Calculated properties

When Bi2MoO10Te2 (space group C2/c, #15) is calculated with HSE06, the calculated layer band gap is 3.83 eV.